Simulation summary

Q: What does r2SCAN+rVV10 give for Ba$_2$CuAg$_3$O$_4$ in C2/m, No. 12 (remark: doubtful: it includes the strain energy of another functional's geometry)?
A: The excess enthalpy over a mechanical mixture of I41/amd BaAg$_2$O$_2$ and I41/amd BaCu$_2$O$_2$ is -3.007 meV atom⁻¹.